Calculated properties

Crystal & Space group & Theory & Young's modulus [GPa] \\
\hline
La7Sc8ThO24 & Pm & r2SCAN meta-GGA & 210 \\